Calculated properties

At the MACE-MPA-0 (machine-learned potential) level, ScNi8P2 (space group C2/m) shows a volume of 12 Å³ per atom.
According to AM05, rhenium at the aluminum position in L12 titanium trialuminide (space group #221) (substitution level 1/24) (remark: doubtful: it includes the strain energy of another functional's geometry) has a substitution energy of -0.3 eV.
According to MACE-MPA-0 (machine-learned potential), aluminum at the iron position in IrFeYSi2 (space group #119) (substitution level 1/5) has a substitution energy of 0.3 eV.
According to HSE06 hybrid DFT, the (11-20) surface of CrTi2ZrN4 (space group R3m) (7.6 Å film) has a density of states within about 0.2 eV of the Fermi level of 0.245 states/eV per atom and a spin polarisation near the Fermi level of 4.05 %.
At the PET-OMat-S (machine-learned potential) level, Cd4TeS2Se (space group Cm) shows a bulk modulus of 45 GPa.
According to SOGGA, Si4C3Sn (space group #160) has a calculated band gap of 0.0 eV.
According to PET-MAD-S 1.6 (machine-learned potential), a neutral missing antimony atom in NbTa2Sb (space group #131) (32-atom supercell, referenced to the pure elements) has a defect formation energy of 4.7 eV.
According to HSE06 hybrid DFT, a neutral missing platinum atom (site 1 of 4) in AuPt9Nb2 (space group #123) (24 atoms per supercell) has a density of states within about 0.4 eV of the Fermi level of 0.359 states/eV per atom.
According to HSE06 hybrid DFT, the (010) surface plane of AlAu6Y (space group #12) (4.3 Å slab) has a work function of 4.6 eV.
At the HSEsol level, a film with its surfaces parallel to the (11-20) planes of SrGeF (~8 Å thick, indexed on the ordered crystal's axes, outermost Ge replaced by Pb) shows an electron affinity of 3.1 eV.
At the r2SCAN+SOC level, the (10-11) surface plane of GaZn8Au6 (space group #148) (11.9 Å slab) (remark: doubtful: the cells may differ in a second way, such as a distortion that only some of them made, so their differences needn't come from the stated change) shows a work function of 4.6 eV.
According to vdW-DF3-opt1, a neutral missing molybdenum atom (site 1 of 4) in Mo15Ta (space group #221) (32 atoms per supercell) has a density of states within about 0.4 eV of the Fermi level of 0.659 states/eV per atom.
According to DFT-LDA, a sheet of PdZrMoSe6 (space group Cm) (2 layers) (remark: doubtful) has a work function of 5.8 eV.
At the PET-OMat-S (machine-learned potential) level, a neutral magnesium antisite on the thorium site in ThMg2 (space group #227) (magnesium-rich, 24 atoms/cell) shows a defect formation energy of 0.4 eV.
At the vdW-DF level, the (001) surface plane of Ni4Pt5 (space group #12) (7.6 Å slab) shows a net moment of 0.5 μB per atom.
According to SevenNet-0 (machine-learned potential), fluorine at the oxygen position (6-fold site) in PtCa6O8 (space group #225) (substitution level 1/32) has a substitution energy of -0.8 eV.
At the r2SCAN+rVV10 level, Co3Ir6ScZr2 (space group #12) shows a calculated band gap of 0.0 eV.
At the BEEF-vdW level, tellurium at the arsenic position in Ga3P2As (space group #12) (substitution level 1/6) shows a calculated widest gap near the Fermi level of 0.507 eV and a calculated gap between filled and empty levels of 0.000 eV.
At the BEEF-vdW level, the (10-10) surface plane of MoTiC2 (space group #166) (3.5 Å slab) (remark: doubtful: it includes the strain energy of another functional's geometry) shows a surface energy of 2.7 J/m².
According to HSE12, an isolated sheet of Ga6Te4SeS (space group #8) (number of layers: 2) (remark: doubtful) has an electron affinity of 3.5 eV.
According to DFT (PBEsol), SnCd2Se3S (space group #1) has a mean electron mass of 0.10 electron masses.
According to PET-OMAD-S (machine-learned potential), a neutral zirconium antisite on the hafnium site in ordered Hf0.5Zr0.5AsS (space group #5) (30-atom supercell, referenced to the pure elements) has a defect formation energy of -0.2 eV.
According to r2SCAN-L, CdAlAg10 (space group #12) has a density of states within about 0.4 eV of the Fermi level of 0.279 states/eV per atom.
At the HSE06 hybrid DFT level, RhIr27Ti4 (space group #65) shows a density of states within about 0.4 eV of the Fermi level of 0.538 states/eV per atom.